{"compound": "Sr-Zn-Ga compound SrZn₃Ga", "space_group": "I4mm, tetragonal", "system": "neutral point defect V_Sr, 25-site supercell, all Δμ = 0 relative to the elemental phases", "method": "vdW-DF2", "remark": "doubtful: it includes the strain energy of another functional's geometry", "formation enthalpy [eV]": 2.6}
{"compound": "2H-NbSe₂", "system": "point defect Cl_Se, 1 in every 16 substituted", "method": "rev-vdW-DF2", "remark": "doubtful: it includes the strain energy of another functional's geometry", "substitution energy [eV]": -1.1}